Simulation summary

When an isolated [100] wire in vacuum, 0.58 nm in diameter, of titanium disilicide [Fddd] (a shortest and c longest, Ti<sub>3</sub>Si<sub>6</sub> per period, 9 atoms in total) is calculated with RPBE on rescaled r2SCAN geometries (remark: partly reconstructed from the ideal cut), the maximum atomic magnetic moment is 0.65 μ_B, the lowest site magnetic moment (largest moment taken as positive) is -0.02 μ_B and the sum of local magnetic moments per 9-atom cell is 1.45 μ_B.

We ran rev-vdW-DF2 with HSE06 band edges on the Ru interstitial in rhombohedral aluminum fluoride (each chemical potential set to the energy per atom of the pure element) (remark: a lower state may be missing; not checked against measurements) and found that its defect formation energy at mid-gap is 7.32 eV and its q minimizing the formation energy E<sub>f</sub>(q) at E<sub>F</sub> = E<sub>g</sub>/2 above the VBM is 1 e.

When the gas-phase reaction GeEtCl3 → GeHCl3 + C2H4 is calculated with r2SCAN-D4//PBE0-D3(BJ) (remark: not checked against measurements), the enthalpy change of the reaction at 298 K is 148.9 kJ/mol.

We ran rev-vdW-DF2//r2SCAN+rVV10 on the reaction Cu(CH3COO)* + H* (on O) → Cu vacancy holding 1 H + Cu(CH3COO)(g) at a top Cu atom (originally bonded to 1 O) on pristine Cu<sub>2</sub>O(111) surface (simulation cell with a 1.24 nm² cross-section parallel to the surface) (remark: not checked against measurements; a state may be metastable; another spin state is close in energy; its electronic state is in doubt) and found that its desorption energy (E<sub>des</sub>) of the etch product is 3.28 eV.

We ran DFT-PBEsol on ZrO<sub>2</sub>:Ce (Pca2₁, Ce on 6.25% of cation sites) ((111) film, +3% biaxial strain, Zr<sub>30</sub>Ce<sub>2</sub>O<sub>64</sub> SQS cell, single domain, axis 1 = long axis, axis 3 ∥ P (fluorite reference)) (remark: not checked against measurements) and found that its e<sub>33</sub> is -2.21 C/m², its e<sub>31</sub> is -3.43 C/m², its e<sub>32</sub> is -2.93 C/m², its e<sub>15</sub> is -0.35 C/m² and its e<sub>24</sub> is 1.02 C/m².

When gaseous SiH(C2H4) (name: (ethylene)hydridosilicon) is calculated with ωB97M-V//ωB97X-D3(BJ) (remark: not checked against measurements), the adiabatic IP (cation undergoes rearrangement) is 6.52 eV.

We ran hybrid DFT (HSE06) on As incorporated on the O sublattice in monoclinic zirconia [P2<sub>1</sub>/c] (charge 0, spin 1/2, on the O site with 3 Zr at a mean 2.09 Å, about C1 symmetry, nucleus: Zr with 6 O at 2.07 to 2.29 Å and 1 As at 2.53 Å, 2.53 Å from the atom with the most spin) (remark: this charge is never the stable one) and found that its N<sub>f</sub>↑ − N<sub>f</sub>↓ in the atom's PAW sphere is 0.001 electrons.

When antipolar orthorhombic (Pbca) ZrO2 with Ba on 3.12% of the cation sites and compensating vacancies on 1.56% of the O sites (clamped to the polar phase's (111) plane at -3% biaxial strain, in its own lowest orientation, one quasi-random Zr31BaO63 cell) is calculated with r2SCAN+rVV10, the average effective coordination number of Ba is 7.1, the average bond length l<sub>av</sub> of Ba is 2.613 Å, the average effective coordination number of Zr is 6.7, the average bond length l<sub>av</sub> of Zr is 2.126 Å, the average effective coordination number of O is 3.3 and the average bond length l<sub>av</sub> of O is 2.126 Å.

When an isolated pair of neutral Na and Sn atoms (lowest electronic state found) is calculated with scalar-relativistic r2SCAN, the energy of the second-lowest electron configuration found relative to the lowest at r = 0.9 Å is 0.40 eV, the energy of the second-lowest electron configuration found relative to the lowest at r = 1 Å is 0.07 eV, the energy of the second-lowest electron configuration found relative to the lowest at r = 1.1 Å is 0.13 eV, the energy of the second-lowest electron configuration found relative to the lowest at r = 1.2 Å is 0.24 eV, the energy of the second-lowest electron configuration found relative to the lowest at r = 1.3 Å is 0.32 eV and the energy of the second-lowest electron configuration found relative to the lowest at r = 1.4 Å is 0.39 eV.

When HCN(ads) → CN(ads) + H(ads) on Al-terminated RuAl(100) is calculated with r2SCAN+rVV10//rev-vdW-DF2 (remark: the same calculation in rev-vdW-DF2 missed its lab check; the saddle has no imaginary mode on a rigid slab), the activation barrier relative to the adsorbed reactant is 1.22 eV and the saddle-point energy with respect to the gaseous reactant is -0.42 eV.

When an m-Hf<sub>0.5</sub>Zr<sub>0.5</sub>O<sub>2</sub> (100) slab in vacuum (P21/c, 6 cation layers) (ordering: alternating Hf/Zr planes, surface substitution: O → NH, 2 per face per cell, cell area: 27 Å²) is calculated with one-shot HSE06 on r2SCAN+rVV10 orbitals and geometries (remark: not checked against measurements; sensitive to the arrangement of H; the k-mesh can miss a band edge), the electron affinity E<sub>vac</sub> − E<sub>C</sub> (bulk E<sub>C</sub>, avg. of both faces) is 1.43 eV.

We ran HSE06 on r2SCAN geometries on an O atom (bonded to 2 In and 1 Ga at 1.86 to 2.14 Å) in low-density amorphous structure of InGaZnO<sub>4</sub> at 5.53 grams per cubic centimetre (no defects, quench #6) (remark: such values missed their lab check; a learned potential made the glass) and found that its electric quadrupole coupling constant C_Q of the O-17 nucleus is 4.87 MHz.

We ran HISS on a Ga dangling bond (backed by three N) with added H near the interface of SiO2 on the polar faces of Al0.25Ga0.75N (0.5 Å deep in Al<sub>0.25</sub>Ga<sub>0.75</sub>N, measured from interface 1, its cation face (0001) adjoining SiO<sub>2</sub>) (remark: one site in one model; a lower structure may be missing; not checked against measurements) and found that its dissociation energy for release of a free H atom, defect charge q = 0 in both initial and final states is 3.44 eV and its binding energy relative to an isolated H atom with the Fermi level at the conduction band minimum of Al<sub>0.25</sub>Ga<sub>0.75</sub>N (positive = bound) is 3.10 eV.

We ran rev-vdW-DF2 on solid Cu(C8H15N2)2 (C8H15N2 has SMILES CC[N-]C(C)=CC(C)=NC) (molecular crystal, SG P-1, 4 f.u./primitive cell) and found that its mean bond length ⟨d(Cu–N)⟩ is 1.964 Å, its shortest C···H contact between neighbouring molecules is 2.59 Å, its shortest nonbonded H...H distance between molecules is 2.05 Å, its shortest N···H contact between neighbouring molecules is 2.59 Å and its shortest Cu···C contact between neighbouring molecules is 3.81 Å.

We ran rev-vdW-DF2 on a 3-atom Ni cluster on hydroxylated α-Al2O3(0001), with 15.3 bridging OH per nm² (lowest form found, unreacted with the surface) (remark: the same calculation in r2SCAN+rVV10 missed its lab check; the program warned about an electronic state) and found that its cohesive energy per atom of the adsorbed cluster, including its bonding to the surface, vs. free atoms (positive = bound) is 2.40 eV.

We ran DFT (r2SCAN) on GaN (wurtzite), Yb content 8.33% of cation sites (unstressed, disorder represented by a single Ga<sub>44</sub>Yb<sub>4</sub>N<sub>48</sub> quasirandom cell) (remark: the same calculation in r2SCAN+rVV10 missed its lab check) and found that its basal-plane high-frequency permittivity ε<sub>∞</sub>,11, 3 ∥ c is 5.52 and its optical dielectric constant along the c-axis is 5.68.